Computed values

Osmium incorporated on the niobium sublattice (OsNb) in tetragonal NbAl3 (space group I4/mmm) (rich limits from the elemental reference phases or the onset of spontaneous vacancy formation, neglecting secondary compound phases) was studied in r²SCAN (remark: not checked against measurements), where its solution energy of Os under Nb-rich conditions, relative to bulk Os equals 1.36 eV and its solution energy of Os under Al-rich conditions, relative to bulk Os equals -0.57 eV.
Within r²SCAN, indium incorporated on the scandium sublattice (InSc) in cubic ScAl (space group Pm-3m) (remark: not checked against measurements) is found to have a solution energy of In relative to bulk In and bulk Sc of 1.34 eV.
The V_Al–B complex in tetragonal Ru2Al3 (space group I4/mmm) (B at V_Al, lowest-energy of the inequivalent Al sites, CN = 4 Ru + 1 Al, E_f of V_Al included, μ_B from α-rhombohedral B, μ_Al from pure Al) was studied in r2SCAN+rVV10 on rescaled r2SCAN geometries (remark: not checked against measurements), where its E_sol (no ZPE) equals 1.37 eV.
Interstitial tantalum (Ta_i) in orthorhombic RhSi (space group Pnma) was studied in PBEsol on r2SCAN geometries (remark: not checked against measurements; it pushes an atom of Rh off its site), where its solution energy of Ta relative to bulk Ta equals 3.93 eV.
Sb on Si's site in CoSi2 (space group Fm-3m) was studied in PBEsol on r2SCAN geometries (remark: not checked against measurements), where its solution energy of Sb relative to bulk Sb and bulk Si equals 1.72 eV.
The V_O–B complex in tetragonal IrO2 (space group P42/mnm) (B next to 3 O, host Ir displaced off the lattice sites, including the vacancy's formation, B taken from α-rhombohedral B, removed O referred to the pure element) was studied in PBEsol on rescaled r2SCAN geometries (remark: not checked against measurements), where its E_sol (no ZPE) equals 2.57 eV.
Within optB86b-vdW on r2SCAN geometries, beryllium incorporated on the nitrogen sublattice (BeN) in tetragonal Ta4N5 (space group I4/m) (lowest-energy inequivalent site, rich limits bounded by the elemental phases or spontaneous vacancy formation, competing compounds not considered) (remark: not checked against measurements) is found to have a solution energy of Be under Ta-rich conditions, relative to bulk Be of 0.94 eV and a solution energy of Be under N-rich conditions, relative to bulk Be of 2.99 eV.
Iron incorporated on the ruthenium sublattice (FeRu) in cubic RuSi (space group Pm-3m) (rich limits from the elemental reference phases or the onset of spontaneous vacancy formation, neglecting secondary compound phases) was studied in RPBE on r2SCAN geometries (remark: not checked against measurements), where its solution energy of Fe under Ru-rich conditions, relative to bulk Fe equals -0.04 eV and its solution energy of Fe under Si-rich conditions, relative to bulk Fe equals -0.51 eV.
Rh interstitial in a-Al3O3N (+3 charge state, Fermi level at the middle of the gap, averaged over supercells using the most stable site in each) was studied in PBEsol on r2SCAN geometries (remark: not checked against measurements; a learned potential made the glass; the glass settled further in some cells), where its solution energy relative to bulk Rh equals 4.99 eV and its solution energy relative to a free Rh atom equals -1.68 eV.
Mo on Au's site in AuAl2 (space group Fm-3m) was studied in optB86b-vdW on r2SCAN geometries (remark: not checked against measurements), where its solution energy of Mo relative to bulk Mo and bulk Au equals 2.92 eV.